Simulation summary

[transition-state theory on RPBE with r2SCAN+rVV10's prefactor] single Ru adatom on Cu(111) with 0.25 ML Ge substituted into the top layer (remark: not checked against measurements; functionals disagree on its spin; the added element's arrangement is assumed): k_hop per path along the easiest direction (T = 25 °C) = 2.1e+06 s⁻¹, k_hop per path along the easiest direction (T = 100 °C) = 3.6e+07 s⁻¹, k_hop per path along the easiest direction (T = 250 °C) = 9.1e+08 s⁻¹, k_hop per path along the easiest direction (T = 400 °C) = 5.4e+09 s⁻¹